Crystal & Space group & Method & Remark & E$_{form}$ [eV/atom] \\
\hline
monoclinic Ir$_2$MoNbO$_8$ & Pm, No. 6 & GGA-PBE & - & -1.51 \\
rhombohedral ZnGeN$_2$ (zinc germanium nitride) & R3m, No. 160 & DFT-LDA & doubtful: it includes the strain energy of another functional's geometry & -0.31 \\